DFT results

BaAlGe (space group P-6m2, hexagonal) (under biaxial strain of +2.25% in the (0001) plane, other dimensions fixed) was studied in DFT (PBE), where its avg. NN distance rNN equals 2.944 Å, its shortest Al–neighbor distance in the first coordination shell equals 2.588 Å and its longest Al–X distance (X = first-shell neighbor) equals 2.588 Å.
A 2D sheet of Al4Se3S was studied in DFT (r2SCAN), where its avg. NN distance rNN equals 2.397 Å, its height difference Δz between the highest and lowest atoms equals 4.904 Å, its length of lattice vector a equals 3.709 Å, its b-axis lattice constant equals 6.418 Å and its ⟨d⟩ from the Al site to its 4 NNs equals 2.456 Å.